PdPtSi2 (P4mm); HSE06; average DOS within approximately ±0.2 eV of the Fermi level: 0.131 states/eV per atom